Simulation summary

## CaFe4Al8 in I4/mmm
r2SCAN meta-GGA results
shear modulus: 81 GPa
Young's modulus: 192 GPa

## Hf2Bi in C2/m
r2SCAN+rVV10 results
shear modulus: 56 GPa
Young's modulus: 143 GPa

## Ca3BN3 in P4/mmm
r2SCAN+rVV10 results
shear modulus: 29 GPa
Young's modulus: 79 GPa

## CrCo2 in Cmcm
r2SCAN meta-GGA results
shear modulus: 96 GPa
Young's modulus: 236 GPa

## Ba3Fe2O6 in P21/c
r2SCAN+U results
shear modulus: 22 GPa
Young's modulus: 58 GPa

## Sr5Ta4O15 in P-3m1
r2SCAN meta-GGA results
shear modulus: 63 GPa
Young's modulus: 164 GPa

## Ca2BeN2 in I4/mmm
r2SCAN meta-GGA results
shear modulus: 44 GPa
Young's modulus: 113 GPa

## willemite (Zn2SiO4)
r2SCAN meta-GGA results
shear modulus: 36 GPa
Young's modulus: 99 GPa

## FePt5Ga2 in Cmmm
r2SCAN meta-GGA results
shear modulus: 79 GPa
Young's modulus: 211 GPa

## BaCN2 in R-3c
r2SCAN meta-GGA results
shear modulus: 9 GPa
Young's modulus: 25 GPa

## LaCoGe in P4/nmm
r2SCAN meta-GGA results
shear modulus: 34 GPa
Young's modulus: 87 GPa

## GaMoF6 in R-3
r2SCAN+U results
shear modulus: 32 GPa
Young's modulus: 74 GPa

## SrB2O4 in Pbcn
r2SCAN meta-GGA results
shear modulus: 39 GPa
Young's modulus: 100 GPa

## CsZnP in P63/mmc
r2SCAN meta-GGA results
shear modulus: 26 GPa
Young's modulus: 65 GPa

## Ba5Bi2O2 in P4/mmm
r2SCAN+rVV10 results
shear modulus: 17 GPa
Young's modulus: 46 GPa

## Pr5GeSi2 in I4/mcm
r2SCAN meta-GGA results
shear modulus: 31 GPa
Young's modulus: 80 GPa